Computed values

| crystal | symmetry | case | theory | remark | result | experiment |
|---|---|---|---|---|---|---|
| C3I3N3 | R-3c | - | rVV10 | - | density ρ 3.965 g/cc; average nearest-neighbor distance 1.602 angstrom; a-axis lattice constant 7.840 angstrom; c-axis length 21.66 angstrom; first-shell ⟨d⟩ at the I site 2.122 angstrom | - |
| CuBeSe2 | I-42d | - | DFT (r2SCAN) | - | density ρ 5.114 g/cc; average nearest-neighbor distance 2.267 angstrom; a-axis lattice constant 5.361 angstrom; c-axis length 10.41 angstrom; mean bond length between the Cu site and its 4 nearest neighbours 2.371 angstrom | - |
| C6Pb2Si3Sn | #1 | - | DFT (r2SCAN) | - | density ρ 6.816 g/cc; average nearest-neighbor distance 1.833 angstrom; a-axis lattice constant 5.758 angstrom; length of lattice vector b 5.909 angstrom; c-axis length 6.047 angstrom; mean bond length between the Pb site and its 3 nearest neighbours 2.355 angstrom | - |
| Ga3TiZr2 | #123 | - | DFT (r2SCAN) | - | density ρ 6.821 g/cc; average nearest-neighbor distance 2.771 angstrom; a-axis lattice constant 3.518 angstrom; c-axis length 8.644 angstrom; first-shell ⟨d⟩ at the Ga site 3.012 angstrom | - |
| K3Rb3H4F2 | C2 | - | DFT (r2SCAN) | - | density ρ 2.487 g/cc; average nearest-neighbor distance 2.759 angstrom; a-axis lattice constant 6.972 angstrom; length of lattice vector b 12.13 angstrom; c-axis length 6.968 angstrom; lattice angle β of the conventional cell 109.7 deg | - |
| ZrMnRh2 | P4/mmm | - | DFT (PBEsol) | - | density ρ 9.602 g/cc; average nearest-neighbor distance 2.727 angstrom; a-axis lattice constant 4.142 angstrom; c-axis length 3.547 angstrom; mean bond length between the Zr site and its 12 nearest neighbours 2.794 angstrom | - |
| ordered Sn0.75Ge0.25O | #13 | - | DFT (PBEsol) | - | density ρ 6.077 g/cc; average nearest-neighbor distance 2.073 angstrom; a-axis lattice constant 6.524 angstrom; length of lattice vector b 6.886 angstrom; c-axis length 5.995 angstrom; lattice angle β of the conventional cell 90.45 deg | - |
| IrRu3 | #221 | - | DFT (r2SCAN) | - | density ρ 14.95 g/cc; average nearest-neighbor distance 2.689 angstrom; a-axis lattice constant 3.803 angstrom; mean bond length between the Ru site and its 12 nearest neighbours 2.689 angstrom | - |
| PbSnO3 | R-3 | - | DFT (r2SCAN) | - | density ρ 7.229 g/cc; average nearest-neighbor distance 2.112 angstrom; a-axis lattice constant 5.448 angstrom | PbSnO3 (phase not stated): density = 8.1 g/cm³ |
| O7Sc2Sr3 | #139 | - | DFT (r2SCAN) | - | density ρ 4.412 g/cc; average nearest-neighbor distance 2.192 angstrom; a-axis lattice constant 4.101 angstrom; first-shell ⟨d⟩ at the Sr site 2.821 angstrom | - |
| Li2Se3Si | #9 | - | DFT (PBEsol) | - | density ρ 3.434 g/cc; average nearest-neighbor distance 2.337 angstrom; a-axis lattice constant 6.733 angstrom; length of lattice vector b 12.54 angstrom; c-axis length 6.538 angstrom; lattice angle β of the conventional cell 102.3 deg | - |
| CoTa | #221 | - | DFT (r2SCAN) | not the ground state | density ρ 13.74 g/cc; average nearest-neighbor distance 2.661 angstrom; a-axis lattice constant 3.072 angstrom; mean bond length between the Ta site and its 8 nearest neighbours 2.661 angstrom | - |
| Al2O7Si2 | #227 | - | DFT (r2SCAN) | - | density ρ 4.062 g/cc; average nearest-neighbor distance 1.798 angstrom; a-axis lattice constant 8.989 angstrom; mean bond length between the Al site and its 2 nearest neighbours 1.946 angstrom | Al2O7Si2 (metakaolinite): density = 2.6 g/cm³ (298 K) |
| MnSO4 | C2/c | - | DFT (PBEsol) | not the ground state | density ρ 3.117 g/cc; average nearest-neighbor distance 1.587 angstrom; a-axis lattice constant 7.955 angstrom; length of lattice vector b 5.437 angstrom; c-axis length 7.501 angstrom; lattice angle β of the conventional cell 97.30 deg | MnSO4 (α, Cmcm): density = 3.46 g/cm³ (X-ray density, from lattice constants) |
| Pb6Ru4Y | #121 | - | DFT (r2SCAN) | - | density ρ 11.51 g/cc; average nearest-neighbor distance 2.737 angstrom; a-axis lattice constant 7.047 angstrom; c-axis length 10.09 angstrom; mean bond length between the Pb site and its 4 nearest neighbours 2.758 angstrom | - |
| Au2GaMn | #225 | - | DFT (r2SCAN) | - | density ρ 13.09 g/cc; average nearest-neighbor distance 2.775 angstrom; a-axis lattice constant 6.408 angstrom; mean bond length between the Au site and its 8 nearest neighbours 2.775 angstrom | - |
| FeGaZr4 | #124 | - | DFT (r2SCAN) | - | density ρ 6.879 g/cc; average nearest-neighbor distance 2.696 angstrom; a-axis lattice constant 6.497 angstrom; c-axis length 5.609 angstrom; mean bond length between the Fe site and its 10 nearest neighbours 2.701 angstrom | - |
| FeInNbRu | #216 | - | DFT (r2SCAN) | - | density ρ 10.01 g/cc; average nearest-neighbor distance 2.698 angstrom; a-axis lattice constant 6.231 angstrom; mean bond length between the Nb site and its 8 nearest neighbours 2.698 angstrom | - |
| TaNb2Se6H3 | Cm | Cm order with 33% unlike pairs | HSE06+D3 | - | density ρ 6.998 g/cc; average nearest-neighbor distance 2.287 angstrom; a-axis lattice constant 5.876 angstrom; length of lattice vector b 10.18 angstrom; c-axis length 13.53 angstrom; lattice angle β of the conventional cell 98.33 deg | - |
| AlYZn2 | Fm-3m | - | DFT (PBEsol) | - | density ρ 5.768 g/cc; average nearest-neighbor distance 2.846 angstrom; a-axis lattice constant 6.573 angstrom; mean bond length between the Zn site and its 8 nearest neighbours 2.846 angstrom | - |
| AuCsO8S2 | #2 | - | hybrid DFT (HSE06) | - | density ρ 4.299 g/cc; average nearest-neighbor distance 1.652 angstrom; a-axis lattice constant 4.301 angstrom; c-axis length 9.162 angstrom; mean bond length between the Cs site and its 12 nearest neighbours 3.341 angstrom | - |
| Hf5SSe4Te5 | #156 | - | r2SCAN+rVV10 | - | density ρ 7.537 g/cc; average nearest-neighbor distance 2.750 angstrom; a-axis lattice constant 3.836 angstrom; c-axis length 32.47 angstrom; mean bond length between the Hf site and its 6 nearest neighbours 2.761 angstrom | - |
| Hg3S3TeZn | #6 | - | DFT (r2SCAN) | - | density ρ 6.955 g/cc; average nearest-neighbor distance 2.488 angstrom; a-axis lattice constant 6.897 angstrom; length of lattice vector b 4.241 angstrom; c-axis length 7.273 angstrom; lattice angle β of the conventional cell 90.67 deg | - |
| AlC2SeTi4 | #187 | - | DFT (r2SCAN) | - | density ρ 4.862 g/cc; average nearest-neighbor distance 2.292 angstrom; a-axis lattice constant 3.164 angstrom; c-axis length 12.66 angstrom; mean bond length between the Ti site and its 3 nearest neighbours 2.143 angstrom | - |